Simulation summary

At the r2SCAN+rVV10 level, the reaction MoO2Cl2 → MoOCl2* + O* on Ru(0001) with 1 ML of H in fcc hollow sites (supercell area of 1.01 nm²) shows a net Bader charge of the reacting Ru atom at the TS of 0.37 e, a net Bader charge of the reacting Mo atom at the TS of 1.96 e and a net Bader charge of the reacting O atom at the TS of -0.85 e.